Simulation summary

Crystal, Case, Method, Remark, Isotropic part of the ¹¹⁵In hyperfine tensor [MHz], ¹¹⁵In HFCC (smallest-magnitude principal component) [MHz], Intermediate-magnitude principal value of the ¹¹⁵In hyperfine tensor [MHz], ¹¹⁵In A-tensor principal value (largest by absolute value) [MHz]
low-density a-InGaZnO₄ model with ρ = 4.75 g·cm⁻³, "In atom (neighbours O at 2.03, 2.07, 2.12, 2.19 and 2.27 Å; nearest metal Zn at 2.98 Å; 4.43 Å from the defect) at interstitial H (charge 0; as H on metal; nearest metals Zn at 1.6 Å, Ga at 3.5 Å, Ga at 4.1 Å, Ga at 4.2 Å and In at 4.4 Å)", DFT (r2SCAN), a learned potential made the glass; this method's Ga and In couplings were 30 to 70% too small in two measured radicals; the isotropic part lacks core polarization; this form is never the stable one in HSE06, -76.0, -72.0, -77.6, -78.3